mBEEF gives HfIr5Al4 (space group P4/mmm) (+2.25% uniaxial strain along [001], other dimensions held) a density of states within about 0.2 eV of the Fermi level of 0.189 states/eV per atom, an energy relative to the unstrained cell of 8.335 meV/atom and a uniaxial stress, positive in tension of 8.539 GPa.
MS-B86bl predicts that hexagonal Ir₂B₃ (space group P6₃/mmc, #194) has a formation energy of -0.09 eV/atom.
HSE06 hybrid DFT predicts that B20 CrGe (remark: doubtful: the cell isn't fully relaxed) has a density of states within about 0.2 eV of the Fermi level of 0.236 states/eV per atom, a spin polarisation near the Fermi level of -56.83 % and a largest spin moment on one atom of 3.136 μB.
DFT-LDA predicts that rhombohedral Pt₃Cu₂ (space group R-3m, #166) has a volume of 13.4 Å³/atom.
r2SCAN meta-GGA predicts that monoclinic Nb₄Ir₃Pt (space group P2/m, #10) has a formation energy of -0.64 eV/atom.
r2SCAN meta-GGA gives KNbN2 (space group Fd-3m) (remark: doubtful: two programs disagree under PBEsol) a formation energy of -0.94 eV/atom.
HSE03+SOC predicts that monoclinic AuSi₄P₂ (space group C2/m, #12) has a calculated band gap of 0.00 eV.
r2SCAN meta-GGA predicts that ZnIn2SnSb4 (space group Amm2) has a volume of 33.4 Å³/atom.
TASK gives rhombohedral CuCN (space group R3m, #160) an electron effective mass of 0.53 m_e.
MACE-MPA-0 (machine-learned potential) gives Ta6W5Al (space group Immm) a bulk modulus of 277 GPa.
r2SCAN meta-GGA gives hexagonal InNi₅ (space group P-62m, #189) a density of states within about 0.2 eV of the Fermi level of 1.175 states/eV per atom, a spin polarisation near the Fermi level of -61.60 % and a largest spin moment on one atom of 0.542 μB.
PBEsol+SOC gives tetragonal PuOs₂Ge₂ (space group I4/mmm, #139) a density of states within about 0.2 eV of the Fermi level of 1.560 states/eV per atom, a largest spin moment on one atom of 4.521 μB and a largest orbital moment on one atom, in size of 2.376 μB.
SCAN gives hexagonal W₃GaC₂ (space group P6₃/mmc, #194) (remark: doubtful: it includes the strain energy of another functional's geometry) a formation energy of 0.27 eV/atom.
DFT (PBEsol) gives tetragonal KHBr₂ (space group I4/mcm, #140) a calculated band gap of 4.40 eV.
optB88-vdW gives monoclinic CoTi₂S₄ (space group C2/m, #12) (at 2 GPa) a calculated band gap of 0.00 eV.
LAK gives Hg3Be2Se3Te2 (space group R3m) (at 4 GPa) a density of states within about 0.2 eV of the Fermi level of 0.373 states/eV per atom.
r2SCAN meta-GGA predicts that orthorhombic Hf₂W₂N₃ (space group Imm2, #44) has a formation energy of -0.93 eV/atom.
DFT-LDA gives trigonal Au₂In₂Sb (space group P-3m1, #164) (-2% biaxial strain in the (0001) plane) (remark: doubtful) a density of states within about 0.2 eV of the Fermi level of 0.373 states/eV per atom.
r²SCAN+rVV10 gives TiPdS2 (space group P-6m2) a volume of 17.7 Å³/atom.
r2SCAN meta-GGA gives Na2CdBr4 (space group Cmmm) (-1.5% uniaxial strain along [001]) an onset of strong absorption (10 per μm) of 4.724 eV, a reflectance at 589 nm of 9.001 %, a refractive index at 589 nm of 1.857, an extinction coefficient at 589 nm of 0.000, a refractive index at 193 nm of 2.322 and an extinction coefficient at 193 nm of 0.410.
r2SCAN meta-GGA gives tetragonal Ca₂TlGaN₂ (space group P4mm, #99) a density of 6.034 g/cm³, a mean distance to the nearest neighbour of 2.126 Å, a lattice constant a of 3.647 Å, a lattice constant c of 7.910 Å and a mean distance from the Tl site to its first shell of neighbours of 2.168 Å.
vdW-DF2 predicts that PdNiInSn (space group P4mm) (-2.4% uniaxial strain along [001]) has a density of states within about 0.2 eV of the Fermi level of 0.463 states/eV per atom and a mean Fermi velocity of 6.230 10⁵ m/s.
r2SCAN meta-GGA predicts that Ti2FeIr2PdZnGa (space group I212121) (-2.4% uniaxial strain along [100]) has a magnetic moment of 0.07 μB/atom.
r²SCAN+rVV10 predicts that orthorhombic LaYCu₄Si₄ (space group Cmmm, #65) has a formation energy of -0.63 eV/atom.